Calculated properties

formula	system	method	result
two-atom system of uncharged Rb and Hg in free space	lowest electronic state identified	scalar-relativistic r²SCAN	energy of the second-lowest electron configuration found relative to the lowest at r = 1.8 Å 0.46 eV; energy of the second-lowest electron configuration found relative to the lowest at r = 2 Å 0.27 eV; energy of the second-lowest electron configuration found relative to the lowest at r = 2.2 Å 0.11 eV; energy of the second-lowest electron configuration found relative to the lowest at r = 2.4 Å 0.04 eV; energy of the second-lowest electron configuration found relative to the lowest at r = 2.6 Å 0.20 eV; energy of the second-lowest electron configuration found relative to the lowest at r = 2.8 Å 0.35 eV
two-atom system of uncharged Al and W in free space	lowest electronic state identified	scalar-relativistic r²SCAN	energy of the second-lowest electron configuration found relative to the lowest at r = 0.4 Å 0.22 eV; energy of the second-lowest electron configuration found relative to the lowest at r = 0.45 Å 0.73 eV; energy of the second-lowest electron configuration found relative to the lowest at r = 0.5 Å 0.36 eV; energy of the second-lowest electron configuration found relative to the lowest at r = 0.6 Å 0.17 eV; energy of the second-lowest electron configuration found relative to the lowest at r = 0.7 Å 0.10 eV; energy of the second-lowest electron configuration found relative to the lowest at r = 0.8 Å 0.29 eV
two-atom system of uncharged Hf and Pb in free space	lowest electronic state identified	scalar-relativistic r²SCAN	energy of the second-lowest electron configuration found relative to the lowest at r = 1.8 Å 0.47 eV; energy of the second-lowest electron configuration found relative to the lowest at r = 2 Å 0.77 eV; energy of the second-lowest electron configuration found relative to the lowest at r = 2.2 Å 0.38 eV; energy of the second-lowest electron configuration found relative to the lowest at r = 2.4 Å 0.06 eV
two-atom system of uncharged Y and I in free space	lowest electronic state identified	scalar-relativistic r²SCAN	energy of the second-lowest electron configuration found relative to the lowest at r = 1.3 Å 0.12 eV; energy of the second-lowest electron configuration found relative to the lowest at r = 1.4 Å 0.11 eV; energy of the second-lowest electron configuration found relative to the lowest at r = 1.5 Å 0.06 eV; energy of the second-lowest electron configuration found relative to the lowest at r = 1.6 Å 0.35 eV; energy of the second-lowest electron configuration found relative to the lowest at r = 1.8 Å 0.19 eV; energy of the second-lowest electron configuration found relative to the lowest at r = 2 Å 0.29 eV
an isolated pair of neutral Lu and Tl atoms	lowest electronic state found	scalar-relativistic r²SCAN	energy of the second-lowest electron configuration found relative to the lowest at r = 1 Å 0.06 eV; energy of the second-lowest electron configuration found relative to the lowest at r = 1.1 Å 0.07 eV; energy of the second-lowest electron configuration found relative to the lowest at r = 1.2 Å 0.13 eV; energy of the second-lowest electron configuration found relative to the lowest at r = 1.3 Å 0.21 eV; energy of the second-lowest electron configuration found relative to the lowest at r = 1.4 Å 0.19 eV; energy of the second-lowest electron configuration found relative to the lowest at r = 1.5 Å 0.04 eV
two-atom system of uncharged Na and Ga in free space	lowest electronic state identified	scalar-relativistic r²SCAN	energy of the second-lowest electron configuration found relative to the lowest at r = 0.5 Å 0.30 eV; energy of the second-lowest electron configuration found relative to the lowest at r = 0.7 Å 0.13 eV; energy of the second-lowest electron configuration found relative to the lowest at r = 1.1 Å 0.94 eV; energy of the second-lowest electron configuration found relative to the lowest at r = 1.2 Å 0.87 eV; energy of the second-lowest electron configuration found relative to the lowest at r = 1.3 Å 0.80 eV; energy of the second-lowest electron configuration found relative to the lowest at r = 1.4 Å 0.72 eV
two-atom system of uncharged Mn and Sr in free space	lowest electronic state identified	scalar-relativistic r²SCAN	energy of the second-lowest electron configuration found relative to the lowest at r = 0.3 Å 0.57 eV; energy of the second-lowest electron configuration found relative to the lowest at r = 0.35 Å 0.07 eV; energy of the second-lowest electron configuration found relative to the lowest at r = 0.5 Å 0.97 eV; energy of the second-lowest electron configuration found relative to the lowest at r = 1 Å 0.38 eV; energy of the second-lowest electron configuration found relative to the lowest at r = 1.1 Å 0.43 eV; energy of the second-lowest electron configuration found relative to the lowest at r = 1.2 Å 0.91 eV
two-atom system of uncharged Ti and Rb in free space	lowest electronic state identified	scalar-relativistic r²SCAN	energy of the second-lowest electron configuration found relative to the lowest at r = 0.6 Å 0.21 eV; energy of the second-lowest electron configuration found relative to the lowest at r = 0.7 Å 0.86 eV; energy of the second-lowest electron configuration found relative to the lowest at r = 0.8 Å 0.43 eV; energy of the second-lowest electron configuration found relative to the lowest at r = 0.9 Å 0.86 eV; energy of the second-lowest electron configuration found relative to the lowest at r = 1 Å 0.52 eV; energy of the second-lowest electron configuration found relative to the lowest at r = 1.1 Å 0.78 eV
an isolated pair of neutral Se and Y atoms	lowest electronic state found	scalar-relativistic r²SCAN	energy of the second-lowest electron configuration found relative to the lowest at r = 1.4 Å 0.47 eV; energy of the second-lowest electron configuration found relative to the lowest at r = 1.5 Å 0.05 eV
two-atom system of uncharged Nb and Pt in free space	lowest electronic state identified	scalar-relativistic r²SCAN	energy of the second-lowest electron configuration found relative to the lowest at r = 0.9 Å 0.05 eV; energy of the second-lowest electron configuration found relative to the lowest at r = 1 Å 0.24 eV; energy of the second-lowest electron configuration found relative to the lowest at r = 1.1 Å 0.37 eV; energy of the second-lowest electron configuration found relative to the lowest at r = 1.2 Å 0.01 eV; energy of the second-lowest electron configuration found relative to the lowest at r = 1.3 Å 0.07 eV; energy of the second-lowest electron configuration found relative to the lowest at r = 1.4 Å 0.44 eV
two-atom system of uncharged N and Nb in free space	lowest electronic state identified	scalar-relativistic r²SCAN	energy of the second-lowest electron configuration found relative to the lowest at r = 0.6 Å 0.90 eV; energy of the second-lowest electron configuration found relative to the lowest at r = 0.7 Å 0.32 eV; energy of the second-lowest electron configuration found relative to the lowest at r = 0.8 Å 0.27 eV; energy of the second-lowest electron configuration found relative to the lowest at r = 0.9 Å 0.60 eV; energy of the second-lowest electron configuration found relative to the lowest at r = 1 Å 0.10 eV; energy of the second-lowest electron configuration found relative to the lowest at r = 1.1 Å 0.31 eV
two-atom system of uncharged Ca and Sc in free space	lowest electronic state identified	scalar-relativistic r²SCAN	energy of the second-lowest electron configuration found relative to the lowest at r = 1.1 Å 0.49 eV; energy of the second-lowest electron configuration found relative to the lowest at r = 1.2 Å 0.49 eV; energy of the second-lowest electron configuration found relative to the lowest at r = 1.3 Å 0.50 eV; energy of the second-lowest electron configuration found relative to the lowest at r = 1.4 Å 0.52 eV; energy of the second-lowest electron configuration found relative to the lowest at r = 1.5 Å 0.55 eV; energy of the second-lowest electron configuration found relative to the lowest at r = 1.6 Å 0.46 eV